Calculated properties

lithium tin selenide (Li2SnSe3) (Cc, no. 9) | r2SCAN | Bader charge on Se: -1.03 e